First-principles data

formula  space group  case  theory  remark  result
ZrSb2  P4/nmm  -  r2SCAN+rVV10, for the best-conducting or the mean polarisation  -  energy of the lowest plasmon for the best-conducting or the mean polarisation 16.66 eV
MgCuSn  P4/nmm  wavelength: 633, thickness: 10  PBEsol, for the best-conducting or the mean polarisation  -  energy of the lowest plasmon for the best-conducting or the mean polarisation 13.32 eV
YTe₅  P4/nmm  wavelength: 633, thickness: 10  PBE, for the best-conducting or the mean polarisation  -  energy of the lowest plasmon for the best-conducting or the mean polarisation 16.06 eV
PdBi2  Fm-3m  -  r2SCAN+rVV10, for the best-conducting or the mean polarisation  -  energy of the lowest plasmon for the best-conducting or the mean polarisation 14.30 eV
Sr₃Pd₃GeP₂  P-62m  wavelength: 633, thickness: 10  r2SCAN, for the best-conducting or the mean polarisation  -  energy of the lowest plasmon for the best-conducting or the mean polarisation 3.62 eV
ZrSnTe  P4/nmm  -  r2SCAN, for the best-conducting or the mean polarisation  -  energy of the lowest plasmon for the best-conducting or the mean polarisation 17.27 eV
TaS2  R3m  -  r2SCAN, for the best-conducting or the mean polarisation  above a zero of ε1 at 2.15 eV that is too damped to count  energy of the lowest plasmon for the best-conducting or the mean polarisation 22.13 eV
MoZn₃  Pm-3m  -  r2SCAN, for the best-conducting or the mean polarisation  -  energy of the lowest plasmon for the best-conducting or the mean polarisation 15.45 eV
ZrCl3  P63/mcm  wavelength: 633, thickness: 10  r2SCAN, for the best-conducting or the mean polarisation  -  energy of the lowest plasmon for the best-conducting or the mean polarisation 2.38 eV; photon energy at which transitions between bands give an ε2 of 1 for the best-conducting or the mean polarisation 0.39 eV
Hf₂NiBeSi₂  P-6m2  -  r2SCAN, for the best-conducting or the mean polarisation  -  energy of the lowest plasmon for the best-conducting or the mean polarisation 18.68 eV
HfTaB4  P6/mmm  -  r2SCAN, for the best-conducting or the mean polarisation  above a zero of ε1 at 2.79 eV that is too damped to count  energy of the lowest plasmon for the best-conducting or the mean polarisation 23.07 eV
CaIn2Sn2  Cmmm  -  r2SCAN, for the best-conducting or the mean polarisation  -  energy of the lowest plasmon for the best-conducting or the mean polarisation 12.75 eV
Rh₅CdZnIn₃₇  P4  wavelength: 633, thickness: 10  r2SCAN, for the best-conducting or the mean polarisation  -  energy of the lowest plasmon for the best-conducting or the mean polarisation 12.58 eV
ThSbTe  P4/nmm  -  r2SCAN, for the best-conducting or the mean polarisation  -  energy of the lowest plasmon for the best-conducting or the mean polarisation 15.94 eV
SrGe₃  Pm-3m  -  r2SCAN, for the best-conducting or the mean polarisation  -  energy of the lowest plasmon for the best-conducting or the mean polarisation 15.06 eV
SrPt₂Ge₂  P4/nmm  -  r2SCAN, for the best-conducting or the mean polarisation  -  energy of the lowest plasmon for the best-conducting or the mean polarisation 14.31 eV
AcSn₄  Cmmm  -  r2SCAN, for the best-conducting or the mean polarisation  -  energy of the lowest plasmon for the best-conducting or the mean polarisation 13.39 eV
TaWSi₄  Cmmm  -  r2SCAN, for the best-conducting or the mean polarisation  -  energy of the lowest plasmon for the best-conducting or the mean polarisation 21.58 eV
Y₃CdC  Pm-3m  -  r2SCAN+rVV10, for the best-conducting or the mean polarisation  -  energy of the lowest plasmon for the best-conducting or the mean polarisation 10.22 eV
TiPtZn₂  Fm-3m  -  r2SCAN+rVV10, for the best-conducting or the mean polarisation  -  energy of the lowest plasmon for the best-conducting or the mean polarisation 12.89 eV
ThCuSi  P6₃/mmc  -  r2SCAN, for the best-conducting or the mean polarisation  above a zero of ε1 at 0.65 eV that is too damped to count  energy of the lowest plasmon for the best-conducting or the mean polarisation 14.78 eV
BaCd2In2  I4/mmm  -  r2SCAN, for the best-conducting or the mean polarisation  -  energy of the lowest plasmon for the best-conducting or the mean polarisation 9.04 eV
Pd₃Pb₂Te₂  Pmmn  -  r2SCAN+rVV10, for the best-conducting or the mean polarisation  above a zero of ε1 at 0.88 eV that is too damped to count  energy of the lowest plasmon for the best-conducting or the mean polarisation 13.75 eV
ScPtGe  Pnma  -  r2SCAN, for the best-conducting or the mean polarisation  -  energy of the lowest plasmon for the best-conducting or the mean polarisation 16.86 eV